Calculated properties

thermal ALD growth of Mo on the (111) surface of molybdenum by successive exposures to bis(cyclopentadienyl)dihydridomolybdenum(IV), O2 and H2, doses: 10 Pa for 2 s then 100 Pa for 10 s then 100 Pa for 10 s, with 5 s purges | a mean-field microkinetic model on rev-vdW-DF2 (worse than guessing on published processes) (remark: this model missed its lab check; the precursor already loosens a ligand as it lands; the model has no sink for the precursor's carbon, so any that stays limits growth; saturation is unsure, as dense layers rebuild the surface; rests on which adsorbates are assumed to crowd each other; the precursor may go on decomposing, so the real window may end far lower; the film may be impure) | bottom of the ALD process temperature window, scan of 50–400 °C: 300 °C
Rh thermal ALD process CpRh(CO)2/O3 on Rh(211), doses: 10 Pa for 2 s then 100 Pa for 10 s, with 5 s purges | a mean-field microkinetic model on RPBE//rev-vdW-DF2 (worse than guessing on published processes) (remark: this model missed its lab check; every site acts as a step edge in the model; the precursor already loosens a ligand as it lands; the model has no sink for the precursor's carbon, so any that stays limits growth; crowding rests on a rough rule; saturation is unsure, as dense layers rebuild the surface) | bottom of the ALD process temperature window, scan of 50–400 °C: 225 °C